Simulation summary

BaBiAlS4 (space group P21/m), valence-band holes by r²SCAN with spin–orbit coupling => Seebeck coefficient (1e+18 cm⁻³ doping, 900 K) 747 μV K⁻¹, Seebeck coefficient (1e+19 cm⁻³ doping, 900 K) 549 μV K⁻¹, Seebeck coefficient (1e+20 cm⁻³ doping, 900 K) 351 μV K⁻¹, Seebeck coefficient (1e+21 cm⁻³ doping, 900 K) 164 μV K⁻¹
BaSrSn (space group Pnma), conduction electrons by HSE06 with spin–orbit coupling => Seebeck coefficient (1e+18 cm⁻³ doping, 900 K) -95 μV K⁻¹, Seebeck coefficient (1e+19 cm⁻³ doping, 900 K) -202 μV K⁻¹, Seebeck coefficient (1e+20 cm⁻³ doping, 900 K) -204 μV K⁻¹, Seebeck coefficient (1e+21 cm⁻³ doping, 900 K) -87 μV K⁻¹
Mg6TiO8 (space group Fm-3m), conduction electrons by r²SCAN with spin–orbit coupling => Seebeck coefficient (1e+18 cm⁻³ doping, 900 K) -874 μV K⁻¹, Seebeck coefficient (1e+19 cm⁻³ doping, 900 K) -676 μV K⁻¹, Seebeck coefficient (1e+20 cm⁻³ doping, 900 K) -478 μV K⁻¹, Seebeck coefficient (1e+21 cm⁻³ doping, 900 K) -278 μV K⁻¹
Ba2MgBi2 (space group Ibam), valence-band holes by HSE06 with spin–orbit coupling => Seebeck coefficient (1e+18 cm⁻³ doping, 900 K) 64 μV K⁻¹, Seebeck coefficient (1e+19 cm⁻³ doping, 900 K) 316 μV K⁻¹, Seebeck coefficient (1e+20 cm⁻³ doping, 900 K) 227 μV K⁻¹, Seebeck coefficient (1e+21 cm⁻³ doping, 900 K) 79 μV K⁻¹
BaMg3Sn2 (space group C2/m), conduction electrons by HSE06 with spin–orbit coupling => Seebeck coefficient (1e+18 cm⁻³ doping, 900 K) 20 μV K⁻¹, Seebeck coefficient (1e+19 cm⁻³ doping, 900 K) 19 μV K⁻¹, Seebeck coefficient (1e+20 cm⁻³ doping, 900 K) 17 μV K⁻¹, Seebeck coefficient (1e+21 cm⁻³ doping, 900 K) -11 μV K⁻¹
double perovskite lanthanum zinc titanate, conduction electrons by r²SCAN with spin–orbit coupling => Seebeck coefficient (1e+18 cm⁻³ doping, 900 K) -839 μV K⁻¹, Seebeck coefficient (1e+19 cm⁻³ doping, 900 K) -640 μV K⁻¹, Seebeck coefficient (1e+20 cm⁻³ doping, 900 K) -442 μV K⁻¹, Seebeck coefficient (1e+21 cm⁻³ doping, 900 K) -245 μV K⁻¹
LuB2C2 (space group P4/mbm), electrons by HSE06 with spin–orbit coupling => Seebeck coefficient (1e+18 cm⁻³ doping, 900 K) -10 μV K⁻¹, Seebeck coefficient (1e+19 cm⁻³ doping, 900 K) -10 μV K⁻¹, Seebeck coefficient (1e+20 cm⁻³ doping, 900 K) -10 μV K⁻¹, Seebeck coefficient (1e+21 cm⁻³ doping, 900 K) -10 μV K⁻¹
titanium pyroarsenate (space group C2/c), valence-band holes by HSE06 with spin–orbit coupling => Seebeck coefficient (1e+18 cm⁻³ doping, 900 K) 801 μV K⁻¹, Seebeck coefficient (1e+19 cm⁻³ doping, 900 K) 603 μV K⁻¹, Seebeck coefficient (1e+20 cm⁻³ doping, 900 K) 405 μV K⁻¹, Seebeck coefficient (1e+21 cm⁻³ doping, 900 K) 210 μV K⁻¹
Hf2ZrPd4Sb4 (space group I-42m), conduction electrons by HSE06 with spin–orbit coupling => Seebeck coefficient (1e+18 cm⁻³ doping, 900 K) -453 μV K⁻¹, Seebeck coefficient (1e+19 cm⁻³ doping, 900 K) -513 μV K⁻¹, Seebeck coefficient (1e+20 cm⁻³ doping, 900 K) -324 μV K⁻¹, Seebeck coefficient (1e+21 cm⁻³ doping, 900 K) -149 μV K⁻¹
germanium telluride (space group Pnma), valence-band holes by HSE06 with spin–orbit coupling => Seebeck coefficient (1e+18 cm⁻³ doping, 900 K) -13 μV K⁻¹, Seebeck coefficient (1e+19 cm⁻³ doping, 900 K) 274 μV K⁻¹, Seebeck coefficient (1e+20 cm⁻³ doping, 900 K) 201 μV K⁻¹, Seebeck coefficient (1e+21 cm⁻³ doping, 900 K) 77 μV K⁻¹
LiSr3SbO6 (space group R-3c), conduction electrons by r²SCAN with spin–orbit coupling => Seebeck coefficient (1e+18 cm⁻³ doping, 900 K) -528 μV K⁻¹, Seebeck coefficient (1e+19 cm⁻³ doping, 900 K) -332 μV K⁻¹, Seebeck coefficient (1e+20 cm⁻³ doping, 900 K) -151 μV K⁻¹
Ag2SnTeS2 (space group Cmc21), valence-band holes by r²SCAN with spin–orbit coupling (remark: The undoped crystal's own electrons and holes change the coefficient by 10 μV/K or more up to 10¹⁸ per cm³ at 600 K and up to 10¹⁹ at 900 K, and the second set's often at heavier doping and lower temperature too. Those values, of which some even have their sign reversed, hang on the gap, and on giving electrons and holes the same relaxation time. r2SCAN usually makes a gap too narrow. HSE06 gives these bands a gap of 1.06 eV) => Seebeck coefficient (1e+18 cm⁻³ doping, 900 K) -140 μV K⁻¹, Seebeck coefficient (1e+19 cm⁻³ doping, 900 K) 382 μV K⁻¹, Seebeck coefficient (1e+20 cm⁻³ doping, 900 K) 323 μV K⁻¹, Seebeck coefficient (1e+21 cm⁻³ doping, 900 K) 147 μV K⁻¹
hafnium triselenide (space group P21/m), conduction electrons by HSE06 with spin–orbit coupling => Seebeck coefficient (1e+18 cm⁻³ doping, 900 K) -433 μV K⁻¹, Seebeck coefficient (1e+19 cm⁻³ doping, 900 K) -478 μV K⁻¹, Seebeck coefficient (1e+20 cm⁻³ doping, 900 K) -290 μV K⁻¹, Seebeck coefficient (1e+21 cm⁻³ doping, 900 K) -122 μV K⁻¹
BaY2O4 (space group Pnma), electrons by r²SCAN with spin–orbit coupling => Seebeck coefficient (1e+18 cm⁻³ doping, 900 K) -600 μV K⁻¹, Seebeck coefficient (1e+19 cm⁻³ doping, 900 K) -402 μV K⁻¹, Seebeck coefficient (1e+20 cm⁻³ doping, 900 K) -212 μV K⁻¹, Seebeck coefficient (1e+21 cm⁻³ doping, 900 K) -63 μV K⁻¹
delafossite copper aluminum oxide (space group R-3m), valence-band holes by r²SCAN with spin–orbit coupling => Seebeck coefficient (1e+18 cm⁻³ doping, 900 K) 896 μV K⁻¹, Seebeck coefficient (1e+19 cm⁻³ doping, 900 K) 698 μV K⁻¹, Seebeck coefficient (1e+20 cm⁻³ doping, 900 K) 499 μV K⁻¹, Seebeck coefficient (1e+21 cm⁻³ doping, 900 K) 299 μV K⁻¹
Ta9VO25 (space group I-4), valence-band holes by HSE06 with spin–orbit coupling (remark: The holes are so heavy that they may hop rather than move in bands, which the calculation assumes) => Seebeck coefficient (1e+18 cm⁻³ doping, 900 K) 830 μV K⁻¹, Seebeck coefficient (1e+19 cm⁻³ doping, 900 K) 631 μV K⁻¹, Seebeck coefficient (1e+20 cm⁻³ doping, 900 K) 434 μV K⁻¹, Seebeck coefficient (1e+21 cm⁻³ doping, 900 K) 240 μV K⁻¹
Cs3GeF7 (space group P4/mbm), conduction electrons by r²SCAN with spin–orbit coupling => Seebeck coefficient (1e+18 cm⁻³ doping, 900 K) -562 μV K⁻¹, Seebeck coefficient (1e+19 cm⁻³ doping, 900 K) -365 μV K⁻¹, Seebeck coefficient (1e+20 cm⁻³ doping, 900 K) -179 μV K⁻¹
MgOs3B4 (space group Cmcm), valence-band holes by HSE06 with spin–orbit coupling => Seebeck coefficient (1e+18 cm⁻³ doping, 900 K) -3 μV K⁻¹, Seebeck coefficient (1e+19 cm⁻³ doping, 900 K) -4 μV K⁻¹, Seebeck coefficient (1e+20 cm⁻³ doping, 900 K) -4 μV K⁻¹, Seebeck coefficient (1e+21 cm⁻³ doping, 900 K) -9 μV K⁻¹
CdSe (space group P63mc), electrons by HSE06 with spin–orbit coupling => Seebeck coefficient (1e+18 cm⁻³ doping, 900 K) -365 μV K⁻¹, Seebeck coefficient (1e+19 cm⁻³ doping, 900 K) -181 μV K⁻¹, Seebeck coefficient (1e+20 cm⁻³ doping, 900 K) -64 μV K⁻¹
SrLaMgNbO6 (space group I-4), holes by HSE06 with spin–orbit coupling => Seebeck coefficient (1e+18 cm⁻³ doping, 900 K) 863 μV K⁻¹, Seebeck coefficient (1e+19 cm⁻³ doping, 900 K) 664 μV K⁻¹, Seebeck coefficient (1e+20 cm⁻³ doping, 900 K) 466 μV K⁻¹, Seebeck coefficient (1e+21 cm⁻³ doping, 900 K) 270 μV K⁻¹
wurtzite-stannite copper zinc germanium sulfide (space group Pmn21), valence-band holes by HSE06 with spin–orbit coupling => Seebeck coefficient (1e+18 cm⁻³ doping, 900 K) 680 μV K⁻¹, Seebeck coefficient (1e+19 cm⁻³ doping, 900 K) 482 μV K⁻¹, Seebeck coefficient (1e+20 cm⁻³ doping, 900 K) 292 μV K⁻¹, Seebeck coefficient (1e+21 cm⁻³ doping, 900 K) 144 μV K⁻¹
LiBeAs (space group P4/nmm), valence-band holes by HSE06 with spin–orbit coupling => Seebeck coefficient (1e+18 cm⁻³ doping, 900 K) 663 μV K⁻¹, Seebeck coefficient (1e+19 cm⁻³ doping, 900 K) 465 μV K⁻¹, Seebeck coefficient (1e+20 cm⁻³ doping, 900 K) 271 μV K⁻¹, Seebeck coefficient (1e+21 cm⁻³ doping, 900 K) 104 μV K⁻¹
ordered In0.5GaAl0.5S3 (space group C2/c), conduction electrons by r²SCAN with spin–orbit coupling => Seebeck coefficient (1e+18 cm⁻³ doping, 900 K) -588 μV K⁻¹, Seebeck coefficient (1e+19 cm⁻³ doping, 900 K) -393 μV K⁻¹, Seebeck coefficient (1e+20 cm⁻³ doping, 900 K) -219 μV K⁻¹, Seebeck coefficient (1e+21 cm⁻³ doping, 900 K) -78 μV K⁻¹
Ca(HSeO3)2·H2O (space group P-1), valence-band holes by r²SCAN with spin–orbit coupling (remark: The holes are so heavy that they may hop rather than move in bands, which the calculation assumes) => Seebeck coefficient (1e+18 cm⁻³ doping, 900 K) 784 μV K⁻¹, Seebeck coefficient (1e+19 cm⁻³ doping, 900 K) 586 μV K⁻¹, Seebeck coefficient (1e+20 cm⁻³ doping, 900 K) 387 μV K⁻¹, Seebeck coefficient (1e+21 cm⁻³ doping, 900 K) 185 μV K⁻¹